First-principles data

r2SCAN predicts that a Ga atom (bonded to 4 O; 3.93 Å from the defect) at an O vacancy holding one H (charge +1; as H on metal; the missing O was bonded to 2 In and 1 Zn; nearest metals In at 2.1 Å, Zn at 2.5 Å, In at 2.6 Å, Zn at 2.9 Å and Zn at 3.7 Å) in a-InGaZnO4 at a low density of 4.75 g/cm³ (remark: not checked against measurements; a learned potential made the glass; without the cell's charged background, about 0.2 eV higher per unit of positive charge; with the core hole its sign may differ) has an initial-state Ga 1s binding-energy shift (relative to its element's mean in the defect-free film) of 0.59 eV and an initial-state Ga 1s binding-energy shift (relative to the same atom without the defect) of 0.15 eV.